Calculated properties

AlGaCu2Pd2Zr2 [#115] was studied in DFT (PBEsol), where its density of states within about 0.4 eV of the Fermi energy equals 0.415 states/eV per atom, its Voigt–Reuss–Hill shear modulus equals 30.56 GPa, its Hill Young's modulus EH equals 86.00 GPa, its elastic stiffness constant C11 equals 207.3 GPa, its elastic stiffness constant C12 equals 110.5 GPa and its elastic stiffness constant C13 equals 144.4 GPa.
Within hybrid DFT (HSE06), a neutral Sb vacancy (8-fold site) in Hf2SnSb3 [P-4m2] (24-atom cell) is found to have a density of states within about 0.4 eV of the Fermi energy of 0.357 states/eV per atom.
Within DFT (r2SCAN), a Sn2Ru(100) slab [#140] (9.5 Å film) is found to have an average nearest-neighbor distance ⟨dNN⟩ of 2.670 Å, a film thickness measured between the outermost atomic centers of 8.635 Å and a shortest interatomic distance of 2.621 Å.
Zn2MgCaSe4 [#38] was studied in hybrid DFT (HSE06), where its density equals 3.774 g cm⁻³, its average nearest-neighbor distance ⟨dNN⟩ equals 2.525 Å, its a equals 4.213 Å, its cell parameter along the b axis equals 10.01 Å, its lattice parameter c equals 10.66 Å and its mean Mg–neighbor distance (4 nearest neighbors) equals 2.609 Å.
Within TPSS, NiAsO4 [#109] is found to have a maximum atom-resolved spin moment of 0.873 Bohr magnetons.
A sheet of Nb2MoSe6 [C2/m] (2 layers) was studied in rVV10, where its E_vac − EF equals 5.37 eV.
Within DFT (PBEsol), an AlAgMg2Se4(100) slab [#121] (11.9 Å film) is found to have a surface formation energy of 0.72 J m⁻².
Within r²SCAN+rVV10, Fe substituting for Mo in MoW2Se2Te4 [#187] (1 in 4) (remark: doubtful: the moment doesn't fit the electron count, so bands are partly filled on this k-mesh) is found to have a cell spin magnetic moment of 2.268 Bohr magnetons and a maximum atom-resolved spin moment of 3.047 Bohr magnetons.